Compound	Case	Method	Remark	Result
(In, Nb) co-doped monoclinic ZrO2 (P21/c) with 6.25% In and 6.25% Nb on the cation sites	no applied stress, one SQS realization with cell contents Zr28In2Nb2O64	r2SCAN+rVV10	-	average QTAIM atomic charge of In 2.04 e; average QTAIM atomic charge of Zr 2.68 e; average QTAIM atomic charge of Nb 2.88 e; average QTAIM atomic charge of O -1.33 e
a-In-Nb-O with an In:Nb atomic ratio of 5:1	-	r2SCAN	a learned potential made the glass; not checked against measurements	mean atomic charge of In from Bader analysis 1.95 e; mean atomic charge of Nb from Bader analysis 2.82 e; mean atomic charge of O from Bader analysis -1.26 e
t-HfO2:In (P42/nmc) with 6.25% In on the cation sublattice and 1.56% charge-compensating V_O on the O sublattice	epitaxially strained to the (001) plane of the polar phase at 0% biaxial strain, in its own lowest-energy orientation, single Hf30In2O63 SQS	r2SCAN+rVV10	the tetragonal cell is distorted, and is tetragonal only on average	average QTAIM atomic charge of In 1.99 e; average QTAIM atomic charge of Hf 2.73 e; average QTAIM atomic charge of O -1.36 e
In/Ta co-doped orthorhombic Pbcn ZrO2 with 6.25% In and 6.25% Ta on the cation sites	no applied stress, one SQS realization with cell contents Zr28In2Ta2O64	r2SCAN+rVV10	-	average QTAIM atomic charge of In 2.03 e; average QTAIM atomic charge of Zr 2.70 e; average QTAIM atomic charge of Ta 3.05 e; average QTAIM atomic charge of O -1.34 e
HfO2:(In,Nb) in the polar Pca2₁ phase, on 6.25% and 6.25% of cation sites respectively	no applied stress, one SQS realization with cell contents Hf28In2Nb2O64	r2SCAN+rVV10	-	average QTAIM atomic charge of In 2.03 e; average QTAIM atomic charge of Hf 2.73 e; average QTAIM atomic charge of Nb 2.88 e; average QTAIM atomic charge of O -1.35 e
amorphous In-Ga-Zn oxide (In:Ga:Zn = 1:2:1)	-	r2SCAN	a learned potential made the glass	mean atomic charge of In from Bader analysis 1.95 e; mean atomic charge of Ga from Bader analysis 1.95 e; mean atomic charge of Zn from Bader analysis 1.32 e; mean atomic charge of O from Bader analysis -1.31 e
t-ZrO2:In (P42/nmc) with 6.25% In on the cation sublattice and 1.56% charge-compensating V_O on the O sublattice	epitaxially strained to the (111) plane of the polar phase at +2% biaxial strain, in its own lowest-energy orientation, single Zr30In2O63 SQS	r2SCAN+rVV10	the tetragonal cell is distorted, and is tetragonal only on average	average QTAIM atomic charge of In 1.99 e; average QTAIM atomic charge of Zr 2.69 e; average QTAIM atomic charge of O -1.34 e
polar orthorhombic (Pca21) HfO2 with In on 3.12% of the cation sites and Nb on 3.12% of the cation sites	stress-free, one quasi-random Hf30InNbO64 cell	r2SCAN+rVV10	-	average QTAIM atomic charge of In 2.04 e; average QTAIM atomic charge of Hf 2.73 e; average QTAIM atomic charge of Nb 2.88 e; average QTAIM atomic charge of O -1.36 e